DFT results

compound	case	functional	remark	result
loss of one H atom from adsorbed CH₃CH₂CH₂ to the Ru(0001) surface, leaving CH₃CH₂CH* and H*	-	optB88-vdW//rev-vdW-DF2	the same calculation in rev-vdW-DF2 missed its lab check	barrier height from the adsorbed reactant to the transition state 0.25 eV
reaction HMe-amd* → Me-amd* + H* on Si-terminated MnP-type RhSi(011) (axes b < a < c)	HMe-amd: N,N'-dimethylacetamidine, Me-amd: N,N'-dimethylacetamidinate	r²SCAN+rVV10//rev-vdW-DF2	the same calculation in rev-vdW-DF2 missed its lab check	barrier height from the adsorbed reactant to the transition state 0.76 eV; E_a,app (from the gas-phase reactant) -1.54 eV
the reaction NCCN* → 2 CN* on Mo(321)	-	r²SCAN+rVV10//rev-vdW-DF2	the same calculation in rev-vdW-DF2 missed its lab check	barrier height from the adsorbed reactant to the transition state 0.02 eV
bond-breaking step that turns adsorbed NCH₂CH₂N into adsorbed NCH₂CHN plus hydrogen adatom on Al/Ni-terminated NiAl(110)	-	r²SCAN+rVV10//rev-vdW-DF2	the same calculation in rev-vdW-DF2 missed its lab check	barrier height from the adsorbed reactant to the transition state 0.89 eV
loss of one H atom from adsorbed CH₃CH₂CHC to the Ir(211) surface, leaving CH₃CHCHC* and H*	-	optB88-vdW//rev-vdW-DF2	the same calculation in rev-vdW-DF2 missed its lab check	barrier height from the adsorbed reactant to the transition state 0.65 eV
H elimination from cyclo[CH₂CH₂CH₂CHCHCH]* on Rh(211) to give chd* + H*	chd: 1,3-cyclohexadiene	RPBE//rev-vdW-DF2	-	barrier height from the adsorbed reactant to the transition state 0.46 eV
dissociation of adsorbed cyclo[CH₂CH₂CH₂CH₂CH] into cyclo[CH₂CH₂CH₂CHCH]* and H* on Ni/Si-terminated NiSi(111)	-	RPBE//rev-vdW-DF2	-	barrier height from the adsorbed reactant to the transition state 1.47 eV
decomposition of adsorbed BHN(C(CH₃)(NCH₃))(CH₃) to adsorbed BN(C(CH₃)(NCH₃))(CH₃) and adsorbed H over Co(0001)	-	rev-vdW-DF2	this method missed its lab check	barrier height from the adsorbed reactant to the transition state 0.06 eV